Simulation summary

At the DFT-HSE06 level, Hf at the Zr position in ZrPt5Sb [P4/mmm] (1 out of 4) shows a mean density of states in a window of roughly ±0.4 eV centred on EF of 0.350 states/eV per atom.
At the DFT-PBEsol level, Sc8AsPBi6 [Immm] shows a mean density of states in a window of roughly ±0.4 eV centred on EF of 0.287 states/eV per atom and an energy of mixing ΔE_mix (reference states: Sc4AsBi3 and Sc4PBi3, both in space group Cmmm) of 0.499 meV/atom.
According to DFT-r2SCAN, a neutral vacancy on the Pd sublattice (site 1 of 5) in MgMnPd14 [P4/mmm] (calculated in a cell of 32 atoms) has a mean density of states in a window of roughly ±0.4 eV centred on EF of 0.980 states/eV per atom, a spin polarisation of the electronic states near the Fermi level of -16.93 % and a maximum spin magnetic moment on a single atom of 4.303 μB.
According to DFT-HSE06, a neutral Co-on-In antisite (8-fold site) in CoAuIn3 [P3m1] (30-atom cell) (remark: doubtful: the average over energy may be far from the value at the Fermi level itself, and can even change the other way) has a mean density of states in a window of roughly ±0.4 eV centred on EF of 0.291 states/eV per atom.
According to DFT-HSE06, Si substituting for Ge (site 7 of 7) in SnGe7 [Imm2] (1 in 28) has a mean density of states in a window of roughly ±0.4 eV centred on EF of 0.031 states/eV per atom.
At the DFT-r2SCAN level, Mg4Zr8In19Pb [Cm] shows a mean density of states in a window of roughly ±0.4 eV centred on EF of 0.429 states/eV per atom.
According to HSE12s, ordered Ga0.5Al0.5Bi [R3m] has a mean density of states in a window of roughly ±0.4 eV centred on EF of 0.050 states/eV per atom.
According to DFT-HSE06, a neutral vacancy on the Sn sublattice (site 2 of 3) in Sn3Ge8C3 [Cm] (calculated in a cell of 42 atoms) has a mean density of states in a window of roughly ±0.4 eV centred on EF of 0.119 states/eV per atom.